1. cubic ZnMn (Pm-3m): WC net magnetization 1.38 Bohr magnetons per atom
2. (110) cubic Co surface (Fm-3m), slab thickness = 5.0 Å: DFT-PBE net magnetization 1.73 Bohr magnetons per atom
3. PbO-type FeTe: DFT-PBEsol net magnetization 1.01 Bohr magnetons per atom
4. (0001) rhombohedral V2O3 surface, slab thickness = 7.2 Å: DFT-PBE net magnetization 0.67 Bohr magnetons per atom